First-principles data

Task: estimate the r2SCAN meta-GGA result for AuPd2Mg3H3 in P-4m2, No. 115.
Answer: atomic volume 12.4 Å^3/atom

Task: estimate the an independent-particle absorption spectrum (r2SCAN+rVV10, shifted to HSE06's gap) result for Al2MgGeSb4 in I-4, No. 82.
Answer: photovoltaic efficiency limit for an absorber thickness of 100 nm 12.2 %, birefringence (λ = 589 nm) 0.106, index of refraction at 589 nm 3.52 and calculated optical absorption edge minus bandgap 0.24 eV

Task: estimate the derived from a calculation of effective masses (r2SCAN on HSE06+D3's structure, without spin-orbit coupling) result for Hf5Se2S13 in P21/m, No. 11.
Answer: r2SCAN-calculated electron mass m*_e in the lightest direction of the layer plane 0.15 m₀ and largest-to-smallest conduction-band effective mass ratio in the layer plane from r2SCAN 6.9

Q: What does r2SCAN meta-GGA give for AuSrSi in P-6m2, No. 187?
A: The total magnetic moment per atom is 0.00 μB/atom.

Q: What does r2SCAN+rVV10 give for ZnCsPS4 in P21, No. 4?
A: The calculated E_gap is 2.47 eV.

Q: What does phonons alone in PBEsol, at 300 K give for Ru2RaP2 in I4/mmm, No. 139?
A: The electron mean free path at 300 K is 12.2 nm.

Task: estimate the r2SCAN meta-GGA result for D022-Ga3Ti.
Answer: ΔH_f -0.40 eV per atom

Task: estimate the r2SCAN+rVV10, from the optical spectrum result for Rb2C6H in R-3m, No. 166.
Answer: intraband plasma frequency 3.88 eV

Task: estimate the r2SCAN meta-GGA result for PdCaAs in P-6m2, No. 187.
Answer: total magnetic moment per atom 0.00 μB/atom

Q: What does r2SCAN meta-GGA give for mixed-valence perovskite AuCsCl3?
A: The ε_elec from r2SCAN is 9.63.

Q: What does r2SCAN meta-GGA give for In2P2O7 in P21/c, No. 14?
A: The ρ is 4.15 g cm⁻³, the energy above the convex hull of competing phases is 40 meV atom⁻¹ and the cohesive energy (E_coh) is 4.99 eV per atom.

Task: estimate the PBEsol, harmonic result for 3R-RhCuO2 (element: Cu).
Answer: PBEsol frequency of the lowest zone-center optical mode (imaginary given as negative) 138 cm⁻¹, ω_max(Γ) (PBEsol, no NAC) 686 cm⁻¹, PBEsol frequency of the softest cell-doubling mode (negative values denote imaginary modes) 43 cm⁻¹, largest imaginary phonon frequency from PBEsol (shown as negative, 0 if none) 0 cm⁻¹, maximum phonon frequency (PBEsol) 704 cm⁻¹ and average phonon frequency (PBEsol) 370 cm⁻¹

As measured, RhBe2 (phase not stated) has a density of 6.775 g/cm³ (X-ray density).
Q: What does r2SCAN meta-GGA give for RhBe2 in I4/mmm?
A: The ρ is 6.79 g cm⁻³, the cohesive energy (E_coh) is 4.88 eV per atom and the density of states at the Fermi level is 0.186 per eV per atom.

Task: estimate the the Bethe-Salpeter equation (on r2SCAN's bands) result for MgGeTeO6 in P312, No. 149.
Answer: lowest singlet exciton binding energy from the Bethe–Salpeter equation 0.536 eV, energy of the first bright exciton relative to the lowest singlet exciton 0.000 meV and exciton singlet–triplet splitting 343.6 meV

Task: estimate the GGA-PBEsol result for ScRhPdPb in I-4m2.
Answer: ρ 11.14 g cm⁻³ and density of states at the Fermi level 0.50 per eV per atom

In experiments on TiFeO3 (ilmenite, R-3), the density is 4.788 g/cm³ (at STP).
Q: What does r2SCAN+U give for orthorhombic perovskite TiFeO3?
A: The ρ is 4.96 g cm⁻³ and the energy above the convex hull of competing phases is 63 meV atom⁻¹.